First-principles data

| Formula | System | Method | Remark | Result |
|---|---|---|---|---|
| Ru-covered RuAl(110) surface with Al/Ru termination (atomic Ru adlayer) | 1.01 nm² of surface per periodic cell | r²SCAN+rVV10//rev-vdW-DF2 | not checked against measurements; lies above a mixture of thinner and denser layers in rev-vdW-DF2; the energy of spin polarization is rev-vdW-DF2's; the program warned about an electronic state; the slab's lower magnetic state isn't used | mean formation energy per adsorbate (5.9 per nm², against Ru(s)) 1.05 eV; mean formation energy per adsorbate (7.9 per nm², against Ru(s)) 0.88 eV |
| F/Ni2Al3(10-11) adlayer system with atomic F on the Al termination | 1.21 nm² of surface per periodic cell | optB88-vdW//rev-vdW-DF2 | not checked against measurements; the surface itself rearranges; may be far too high, as forms that rebuild the surface were set aside | mean formation energy per adsorbate (19.0 per nm², against F2(g)) -4.50 eV; mean formation energy per adsorbate (19.9 per nm², against F2(g)) -4.45 eV |
| NH overlayer on the Al/Cu-terminated η2-CuAl(001) surface, indexed with b < c < a | 1.23 nm² of surface per periodic cell | r²SCAN+rVV10//rev-vdW-DF2 | not checked against measurements; the surface itself rearranges; may be far too high, as forms that rebuild the surface were set aside | mean formation energy per adsorbate (10.6 per nm², against NH3(g) and H2(g)) -0.60 eV |
| adsorbate layer of CH3C on NiAl(100) with Al termination | 1.0 nm² of surface per periodic cell | RPBE//rev-vdW-DF2 | not checked against measurements | mean formation energy per adsorbate (1.0 per nm², against CH4(g) and H2(g)) 1.87 eV; mean formation energy per adsorbate (2.0 per nm², against CH4(g) and H2(g)) 1.90 eV; mean formation energy per adsorbate (3.0 per nm², against CH4(g) and H2(g)) 2.06 eV; mean formation energy per adsorbate (4.0 per nm², against CH4(g) and H2(g)) 2.29 eV; mean formation energy per adsorbate (5.0 per nm², against CH4(g) and H2(g)) 2.45 eV; mean formation energy per adsorbate (6.0 per nm², against CH4(g) and H2(g)) 2.59 eV |
| NH2 overlayer on Al-terminated D023-ZrAl3(110) | 1.47 nm² of surface per periodic cell | r²SCAN+rVV10//rev-vdW-DF2 | not checked against measurements; the surface itself rearranges | mean formation energy per adsorbate (10.2 per nm², against NH3(g) and H2(g)) -0.84 eV |
| an adlayer of CH on Al/Cu-terminated θ-CuAl2(101) | 1.41 nm² cell | optB88-vdW//rev-vdW-DF2 | not checked against measurements; the surface itself rearranges | mean formation energy per adsorbate (4.3 per nm², against CH4(g) and H2(g)) 1.50 eV; mean formation energy per adsorbate (6.4 per nm², against CH4(g) and H2(g)) 1.50 eV |
| an adlayer of atomic N on Ir(100) | 1.19 nm² cell | RPBE//rev-vdW-DF2 | lies above a mixture of thinner and denser layers in rev-vdW-DF2 | mean formation energy per adsorbate (3.4 per nm², against N2(g)) 0.25 eV |
| adsorbed RhCp on the Rh(100) surface | 1.82 nm² of surface per periodic cell | RPBE//rev-vdW-DF2 | not checked against measurements; at best metastable in rev-vdW-DF2 | mean formation energy per adsorbate (4.4 per nm², against Rh(s), CH4(g) and H2(g)) 6.77 eV |